Calculated properties

1. gaseous InOCl, name: chlorooxoindium: ωB97M-V//ωB97X-D3(BJ) O 2p component of the MO hosting the attached electron after geometry relaxation of the anion 81 %, In 5s component of the MO hosting the attached electron after geometry relaxation of the anion 9 %, RMS radius of the excess-electron orbital in the relaxed anion 1.6 angstrom